Calculated properties

r2SCAN predicts that Ba2NiPd3Sn4 (space group P-4m2) has a mean net atomic charge of Ba from Bader analysis of 1.28 e, a mean net atomic charge of Ni from Bader analysis of -0.39 e, a mean net atomic charge of Pd from Bader analysis of -0.85 e and a mean net atomic charge of Sn from Bader analysis of 0.10 e. HSE06 predicts that rhombohedral NaLi2RhCl6 (space group R3, rhombohedral) has a calculated minimum vertical gap between the valence and conduction bands of 3.48 eV and a calculated band gap including spin-orbit coupling of 3.45 eV. r2SCAN gives Ti2W2Mn (space group I4/mmm) a magnetization M of 0.36 Bohr magnetons per atom. r2SCAN+rVV10 predicts that monoclinic C16H14BaO8 (space group C2/c, monoclinic) has a stiffness coefficient c46 of -0.6 GPa. r2SCAN+rVV10 gives triclinic Rb2VTe3 (space group P-1, triclinic) a 5p-projected electron count per Te site in the occupied bands of 4.7 and an occupied Te 5p band centre relative to the VBM of -1.79 eV. r2SCAN gives ScTi2Ir3 (space group P4/mmm) a DOS at E_F with SOC of 0.63 per eV per atom and an atomization energy per atom with SOC of 6.40 eV/atom. r2SCAN shifted to the HSE06 gap gives monoclinic Gd2Si2O7 (space group P2_1/c, monoclinic) a static refractive index n(0) of 1.74, an electronic dielectric constant of 3.02, a RI at 589 nm of 1.76, an optical anisotropy Δn in the long-wavelength limit of 0.052, a Δn(589 nm) of 0.054 and an Abbe number (ν_d) of 64. r2SCAN gives tetragonal ordered CaPd2Sn0.5Ge1.5 (space group P-4m2, tetragonal) a color coordinate L* of 85, a colour parameter a* of -3, a b* coordinate in CIELAB colour space of 17 and a C* value in CIELAB color space of 18. r2SCAN predicts that tetragonal Ta4MnFe3 (space group P4/mmm, tetragonal) has a K_0 of 223 GPa. HSE06 predicts that orthorhombic Cs2NaCrAs2 (space group Ibam, orthorhombic) has a calculated band gap E_g of 0.00 eV. r2SCAN+rVV10 gives InBi5 (space group Cmmm) a DOS at E_F with SOC of 0.56 per eV per atom. r2SCAN gives orthorhombic SrIrPdAl5 (space group Imm2, orthorhombic) a magnitude of e²qQ/h at the Pd site of 21.3 MHz and a position of the highest-frequency peak in the palladium NQR spectrum of 6.35 MHz. r2SCAN gives orthorhombic ScMn5Pt6 (space group Cmmm, orthorhombic) a worst-axis ρ_0λ of 64.2 ×10⁻¹⁶ Ω m². r2SCAN+U predicts that orthorhombic Mg30FeCrO32 (space group Pmmm, orthorhombic) has an energy above the hull (EAH) of 30 meV/atom and a theoretical density of 3.73 g/cm3. r2SCAN gives tetragonal TiNiIrZn (space group I-4m2, tetragonal) a G of 79.7 GPa, a Young's modulus of 212 GPa, a Poisson's ratio of 0.33, a theoretical density of 11.4 g/cm3, a bulk modulus B of 209 GPa and a universal anisotropy factor A_U of 1.5. r2SCAN gives orthorhombic Ti4Mn3Ru (space group Pmmm, orthorhombic) a R(450 nm) of 50 %, a R(550 nm) of 50 %, a R(633 nm) of 51 % and a R(650 nm) of 51 %. r2SCAN+U gives monoclinic Na2NiV2O4F6·2H2O (space group P2_1/c, monoclinic) a V_zz at the Na nucleus of 0.79 ×10²¹ V/m², a η_Q(Na) of 0.16, a magnitude of e²qQ/h at the Na site of 1.98 MHz, a position of the highest-frequency peak in the sodium NQR spectrum of 0.997 MHz, a V_zz at the Ni nucleus of -2.38 ×10²¹ V/m² and a η_Q(Ni) of 0.47. r2SCAN predicts that orthorhombic Y2Cu3Au (space group Fmmm, orthorhombic) has a 4d-projected electron count per Y site in the occupied bands of 2.2, a centroid of the occupied Y 4d PDOS (E_F = 0) of -2.48 eV, a 3d-projected electron count per Cu site in the occupied bands of 9.7, a centroid of the occupied Cu 3d PDOS (E_F = 0) of -3.08 eV, a 5d-projected electron count per Au site in the occupied bands of 9.6 and a centroid of the occupied Au 5d PDOS (E_F = 0) of -5.36 eV. r2SCAN+rVV10 gives Fr4KP4 (space group Cm) an electron effective mass for density of states calculations of 2.0 m₀, an electron effective density of states (Nc) at 300 K of 7e+19 cm^-3, a CB1–CB2 separation within the CBM spin channel of 0.31 eV, an effective mass (holes) of 1.6 m₀, a density of states effective mass of holes of 3.5 m₀ and an effective density of states at the valence band edge at 300 K of 1.6e+20 cm^-3. r2SCAN gives tetragonal Ta2VMo3 (space group P4/mmm, tetragonal) a stiffness coefficient c11 of 387 GPa, a stiffness coefficient c12 of 161 GPa, a stiffness coefficient c13 of 162 GPa, a stiffness coefficient c33 of 395 GPa, a stiffness coefficient c44 of 44.2 GPa and a stiffness coefficient c66 of 50.9 GPa. r2SCAN gives orthorhombic Ca2ZnIn3 (space group Pmm2, orthorhombic) a 3d-projected electron count per Zn site in the occupied bands of 10, a centroid of the occupied Zn 3d PDOS (E_F = 0) of -7.61 eV, a 5s-projected electron count per In site in the occupied bands of 1.3, a centroid of the occupied In 5s PDOS (E_F = 0) of -5.95 eV, a 5p-projected electron count per In site in the occupied bands of 2.8 and a centroid of the occupied In 5p PDOS (E_F = 0) of -2.44 eV. r2SCAN gives rhombohedral Nb3P6TeO24 (space group R3, rhombohedral) a mean net atomic charge of Nb from Bader analysis of 2.92 e, a mean net atomic charge of P from Bader analysis of 3.91 e, a mean net atomic charge of Te from Bader analysis of 2.70 e and a mean net atomic charge of O from Bader analysis of -1.45 e. HSE06 predicts that hexagonal K3Se2S (space group P-62m, hexagonal) has a calculated band gap E_g of 1.71 eV. r2SCAN predicts that tetragonal Sc4Ru3Si (space group P4/mmm, tetragonal) has a Sc–Ru nearest-neighbor distance of 2.70 Å and a Sc–Si nearest-neighbor distance of 2.82 Å.